* orthorhombic HfO<sub>2</sub> (space group Pbca, antipolar), lattice-matched to the polar phase's (011) plane under -1% biaxial strain, in its own preferred orientation by energy: r2SCAN+rVV10 Hf effective coordination number 6.9, mean Hf bond length 2.128 Å, O effective coordination number 3.5, mean O bond length 2.126 Å
* monoclinic P21/c Hf<sub>0.5</sub>Zr<sub>0.5</sub>O<sub>2</sub>, in-plane cell vectors of the polar phase's (001) plane scaled by +1% biaxial strain, own orientation of lowest energy, one special quasi-random Hf<sub>16</sub>Zr<sub>16</sub>O<sub>64</sub> cell: r2SCAN+rVV10 Hf effective coordination number 6.8, mean Hf bond length 2.136 Å, Zr effective coordination number 6.8, mean Zr bond length 2.148 Å, O effective coordination number 3.5, mean O bond length 2.142 Å